trigonal Sn3SeTe2 [No. 164], -0.75% biaxial strain in the (0001) plane by PBEsol => a 4.341 angstrom, cell parameter along the c axis 10.74 angstrom, mass density 6.541 g/cm³, mean nearest-neighbour (NN) spacing 3.058 angstrom, minimum first-shell distance around Te 3.126 angstrom, distance from tellurium to the furthest atom in its first coordination sphere 3.128 angstrom
trigonal Na2SO [No. 157] by PBE => a 7.176 angstrom, cell parameter along the c axis 4.842 angstrom, mass density 2.170 g/cm³, mean nearest-neighbour (NN) spacing 2.056 angstrom, minimum first-shell distance around Na 2.286 angstrom, distance from sodium to the furthest atom in its first coordination sphere 2.502 angstrom
trigonal ordered Cd0.5Hg0.5S [No. 156], +2% uniaxial strain along [11-20] by PBEsol => a 4.136 angstrom, cell parameter along the c axis 13.46 angstrom, mass density 6.191 g/cm³, mean nearest-neighbour (NN) spacing 2.539 angstrom, minimum first-shell distance around S 2.531 angstrom, distance from sulfur to the furthest atom in its first coordination sphere 2.556 angstrom
wurtzite ZnO [P63mc], -1% uniaxial strain along [0001] by PBE => a 3.297 angstrom, cell parameter along the c axis 5.253 angstrom, mass density 5.464 g/cm³, mean nearest-neighbour (NN) spacing 2.001 angstrom, minimum first-shell distance around Zn 2.001 angstrom, distance from zinc to the furthest atom in its first coordination sphere 2.009 angstrom [experiment: unstrained ZnO (wurtzite, P63mc): a = 3.25 Å (bulk); unstrained ZnO (zincite, P63mc): density 5.68 g/cm³ (specific gravity)]
TiVW2N2 [C2221], -2% biaxial strain in the (001) plane by r²SCAN => a 5.845 angstrom, b-axis lattice constant 7.617 angstrom, cell parameter along the c axis 6.050 angstrom, mass density 12.19 g/cm³, mean nearest-neighbour (NN) spacing 2.049 angstrom, minimum first-shell distance around W 2.065 angstrom
zinc indium sulfide, 2D form by PBE => a 3.915 angstrom, mean nearest-neighbour (NN) spacing 2.436 angstrom, out-of-plane distance between the outermost atoms 9.679 angstrom, minimum first-shell distance around Zn 2.275 angstrom, distance from zinc to the furthest atom in its first coordination sphere 2.275 angstrom
monoclinic ordered InP0.25As0.5Sb0.25 [No. 6], -1% uniaxial strain along [010] by LDA => a 6.115 angstrom, b-axis lattice constant 4.260 angstrom, cell parameter along the c axis 8.635 angstrom, mass density 5.623 g/cm³, mean nearest-neighbour (NN) spacing 2.596 angstrom, minimum first-shell distance around In 2.547 angstrom
LaIr3GeSi [P6/mmm], -4.5% biaxial strain in the (0001) plane by PBEsol => a 5.351 angstrom, cell parameter along the c axis 7.757 angstrom, mass density 14.09 g/cm³, mean nearest-neighbour (NN) spacing 2.556 angstrom, minimum first-shell distance around La 3.089 angstrom, distance from lanthanum to the furthest atom in its first coordination sphere 3.879 angstrom